Simulation summary

formula; system; method; remark; insertion energy at the most favorable site (from the gas phase, negative when bound, median across 5 cells) [eV]; ZPE-corrected solution energy at the most stable site (relative to the free gas, negative if bound, median of 5 cells) [eV]
standard-density a-SiO2 network prepared by the bond-switch technique; one H2O molecule; r2SCAN+rVV10; "not checked against measurements; the glass is a bond-switching model"; -0.61; -0.48